r2SCAN run on (010)-oriented Sr4Ag surface (space group #43), film 11.3 angstroms in thickness finished: work function = 2.5 eV
HSE06 run on TlCdF2Br (space group #99) finished: calculated band gap = 3.8 eV
WC run on Hf3In4 (space group #127) finished: calculated band gap = 0.0 eV
HSE06 run on (110)-oriented ordered Cd0.5Hg0.5Te surface (space group #122), film 6.9 angstroms in thickness finished: surface energy = 0.2 J/m²
vdW-DF-cx run on (001)-oriented Ti3Cu2O surface (space group #213), film 6.6 angstroms in thickness finished: work function = 3.5 eV
HSE06 run on (110)-oriented Ag2In3 surface (space group #12), film 9.0 angstroms in thickness (remark: doubtful: it includes the strain energy of another functional's geometry) finished: surface energy = 0.5 J/m²
WC run on InTe (indium monotelluride) (space group #225) (remark: doubtful: the k-mesh, or the interpolation on it, may be too coarse) finished: density of states within about 0.4 eV of the Fermi level = 0.470 states/eV per atom
HSE06 run on SnGe5 (space group #186), As-for-Ge substitution (site 4 of 5), 1 in every 40 substituted finished: calculated gap between filled and empty levels = 0.000 eV
r2SCAN+SOC run on LaSc3Al8 (space group #8), neutral La antisite on the Sc site (next to 12 Al and 4 Sc), supercell size: 36 atoms finished: density of states within about 0.4 eV of the Fermi level = 0.537 states/eV per atom
mBEEF run on Cr7Se8 (space group C2/m), neutral Se vacancy (site 2 of 3), 30-atom cell finished: density of states within about 0.4 eV of the Fermi level = 0.440 states/eV per atom, spin polarisation near the Fermi level = 6.81 %, net spin moment of the cell = 8.401 μB, largest spin moment on one atom = 3.949 μB
r2SCAN run on ordered Pb2CdSe1.5Te1.5 (space group #8), neutral Te vacancy (site 3 of 3), 36-atom supercell, elemental reference states finished: formation energy = 2.1 eV
HSE06 run on Tl3BO3 (thallium(I) orthoborate) (space group #176), neutral O vacancy, supercell size: 28 atoms finished: calculated widest gap near the Fermi level = 1.021 eV, calculated gap between filled and empty levels = 0.401 eV